First-principles data

Calculations on the surface reaction Hf(NH)I$_4$(ads) + H(ads) → Hf(NH)I$_3$(ads) + HI(ads) on Hf/N-terminated HfN(100) with harmonic transition-state theory on rev-vdW-DF2 (remark: this method missed its lab check on barriers; a much lower path may exist; the path's real top is probably higher; only an estimate, as no saddle converged; a reactant or product has no intact minimum) yield a log10 of the forward rate constant in s⁻¹ (200 °C, per site at unit coverages) of -9.1, a log10 of the forward rate constant in s⁻¹ (300 °C, per site at unit coverages) of -5.2 and a log10 of the forward rate constant in s⁻¹ (400 °C, per site at unit coverages) of -2.5.
With ωB97M-V//r2SCAN+rVV10, we obtain for the reaction O-H* + Mn(iPr-amd)2 → O-Mn(iPr-amd)* + HiPr-amd (first ligand exchange; iPr-amd = N,N'-diisopropylacetamidinato) on monoclinic HfO$_2$($\bar{1}$11) with hydroxyl coverages of 2.3 OH/nm² (terminal) and 2.3 OH/nm² (bridging) (A = 1.31 nm² per surface cell) (remark: r2SCAN+rVV10 missed its lab check on barriers; a barrierless path may exist) an overall barrier (largest rise from any state to a later one, desorption included) of 1.25 eV.
Calculations on the $\mathrm{Mn_{Ti}}$ defect in antiferrodistortive STO (charge -1, spin 2, about C1 symmetry, nucleus: Ti with 6 O at 1.83 to 2.04 Å, 3.91 Å from the atom with the most spin) with HSE06 (remark: hardly checked against measurements for such a metal; some of the distortion may be the host's own) yield an isotropic ⁴⁷Ti hyperfine coupling a of -0.90 MHz and an axial ⁴⁷Ti hyperfine coupling b (A∥ = a + 2b) of -0.23 MHz.
With PBEsol on r2SCAN geometries, we obtain for Pd impurity in tantalum in P4$_2$/mnm, No. 136 (remark: the same calculation in r2SCAN missed its lab check) an equilibrium activation energy of diffusion as an interstitial, from its most stable site of 4.49 eV.
With rev-vdW-DF2, we obtain for the H$_2$O adsorbate on a tetragonal WSi$_2$(112) slab with Si termination and a pre-existing O adlayer of 14.5 atoms nm⁻² (in-plane cell area 1.24 nm²) (remark: the surface itself rearranges; the layer rearranges into a higher form than its reference, and a lower one may exist; the layer has a lower arrangement that the search missed; may include a further rebuilding of the surface) a shortest bond from adsorbate O to surface Si of 1.84 Å and a longest O-H bond length within the adsorbate of 1.03 Å.
With HSE06 on r2SCAN geometries, we obtain for substitutional B on the Al site at the As-core 90° Shockley partial in aluminum arsenide in F$\bar{4}$3m, No. 216 (Burgers vector 1/6⟨112⟩, line along ⟨110⟩, glide plane (111), core structure: glide set, with the double-period reconstruction, one defect per 16.1 Å of line) (remark: the same calculation in r2SCAN missed its lab check in Si) a binding energy to the dislocation (positive if they attract, Fermi level 0.77 eV above the valence band) of 0.47 eV and a binding energy to the dislocation (positive if they attract, Fermi level 1.45 eV above the valence band) of 0.93 eV.
With harmonic transition-state theory on rev-vdW-DF2, we obtain for the reaction Al(CH3)2Cl* → Al(CH3)Cl* + CH3* on Al-terminated RuAl(100) precovered with 13.0 F per nm² (1.07 nm² cell) (remark: this method missed its lab check on clean surfaces' barriers; the surface itself rearranges; the layer rearranges into a higher form than its reference, and a lower one may exist; an adsorbed state may be short-lived; the barrier may be too high, as the path starts above the reactants' lowest state; may be too fast, as any rise to the separated fragments isn't counted) a log10 of the forward rate constant in s⁻¹ (200 °C) of 2.7, a log10 of the forward rate constant in s⁻¹ (300 °C) of 4.3 and a log10 of the forward rate constant in s⁻¹ (400 °C) of 5.4.
With r2SCAN on HSE06 geometries, we obtain for the $\mathrm{Al_{Ga}}$–$\mathrm{Li_{Ga}}$ pair in wurtzite gallium nitride (charge -1, spin 1/2, about C1 symmetry, nucleus: N with 3 Ga at 1.94 Å, with the most spin) a quadrupole coupling eQVzz/h of ¹⁴N of 3.60 MHz and a net spin on the atom (in its Voronoi cell) of 0.712 electrons.
Calculations on the $\mathrm{Ga_{Si}}$–$\mathrm{Mg_{Si}}$ pair in low quartz (silica) (charge 0, spin 1/2, about C1 symmetry, nucleus: O with 1 O at 1.33 Å and 1 Si at 1.72 Å, 1.33 Å from the atom with the most spin) with HSE06 yield an isotropic ¹⁷O hyperfine coupling a of -30.8 MHz, an axial ¹⁷O hyperfine coupling b (A∥ = a + 2b) of -59.4 MHz, a quadrupole coupling eQVzz/h of ¹⁷O of -13.7 MHz, a field-gradient asymmetry η of 0.31, a net spin on the atom (in its Voronoi cell) of 0.317 electrons and a net s spin on the atom (in its PAW sphere) of 0.005 electrons.
Calculations on an In atom (bonded to 5 O; 3.80 Å from the defect) at interstitial H (charge -1; as H on metal; nearest metals Zn at 1.6 Å, Zn at 2.4 Å, Zn at 2.4 Å, Zn at 2.7 Å and Zn at 3.2 Å) in amorphous In-Zn oxide (In:Zn = 1:3) with r2SCAN (remark: not checked against measurements; a learned potential made the glass; usually not the lowest form at this charge; includes a lasting rearrangement of the glass; without the cell's charged background, about 0.2 eV higher per unit of positive charge; with the core hole its sign may differ) yield an initial-state In 1s binding-energy shift (relative to its element's mean in the defect-free film) of -0.13 eV and an initial-state In 1s binding-energy shift (relative to the same atom without the defect) of -0.29 eV.
Calculations on the band of the bend of SH bonded to Ge (2 modes per cell) at the reacting site after the step S-H* + Hf(NMe2)4 → S-Hf(NMe2)3* + HNMe2 on Ge(100)-(2×1) with coadsorbed SH and H (one pair per dimer, all SH along one edge of the dimer row) (in-plane cell area of 1.3 nm²) with PBEsol (remark: the product may have lower forms) yield a harmonic wavenumber (intensity-weighted mean) of 747 cm-1.
With LAK on r2SCAN geometries, we obtain for an O atom (bonded to 3 In and 1 Zn; 3.94 Å from the defect) at interstitial H (charge -1; as a hydroxyl; nearest metals Zn at 2.1 Å, Zn at 2.4 Å, In at 2.7 Å, In at 2.8 Å and In at 2.9 Å) in amorphous In-Zn-O with In:Zn = 2:1 (remark: such values missed their lab check; a learned potential made the glass; it may ionize in a larger cell; metals trap two of the electrons, and in HSE06 such forms are almost never as stable as charge +1) a quadrupole coupling C_Q of ¹⁷O of -1.67 MHz.
With transition-state theory with Eckart tunneling on PW6B95-D3(BJ)//ωB97X-D3(BJ), we obtain for NbI$_5$ + SiH$_2$Cl$_2$ → Nb(SiHCl$_2$)I$_4$ + HI (silylation, gas phase) (remark: not checked against measurements) a log10 of the rate constant in cm³ molecule⁻¹ s⁻¹ (100 °C, high-pressure limit) of -26.3, a log10 of the rate constant in cm³ molecule⁻¹ s⁻¹ (200 °C, high-pressure limit) of -24.1, a log10 of the rate constant in cm³ molecule⁻¹ s⁻¹ (300 °C, high-pressure limit) of -22.6 and a log10 of the rate constant in cm³ molecule⁻¹ s⁻¹ (400 °C, high-pressure limit) of -21.5.
With PBEsol (partly with r2SCAN force constants) + T-matrix, we obtain for the $\mathrm{Li_{Al}}$ defect in sapphire (aluminum oxide) (charge state -2) (remark: not checked against measurements; the defect's scattering is probably a little low; a charged defect's resonance can depend on the cell's size) a lowest resonant phonon-scattering frequency (sharp or broad, from the scattering phase shifts) of 8.5 THz.
Calculations on cobalt aluminide in Pm$\bar{3}$m, No. 221 (under [110] uniaxial compressive stress) with r2SCAN (remark: run without spin, though a magnetic state lies lower at the highest stress) yield a shortest Co-Co distance (among the unstrained crystal's neighbours, at the highest stress) of 2.66 Å, a longest Co-Co distance (among the unstrained crystal's neighbours, at the highest stress) of 3.10 Å, a shortest Al-Al distance (among the unstrained crystal's neighbours, at the highest stress) of 2.66 Å, a longest Al-Al distance (among the unstrained crystal's neighbours, at the highest stress) of 3.10 Å, a shortest Co-Al distance (among the unstrained crystal's neighbours, at the highest stress) of 2.34 Å and a longest Co-Al distance (among the unstrained crystal's neighbours, at the highest stress) of 2.53 Å.
Calculations on Co substituting for Mo at the coincidence interface of tetragonal MoSi2(110) with β-Si3N4(0001) (substituting for Mo 1.1 Å from the interface plane, one solute atom per 0.53 nm², matched at 3:1 surface cells, rotated by 29.9°, Si3N4 strained by 3.1% and 2.8%) with r2SCAN (remark: not checked against measurements; an idealized interface, with no sites tried inside the Si3N4) yield a segregation energy from a substitutional site in bulk MoSi2 (negative if bound) of -2.61 eV.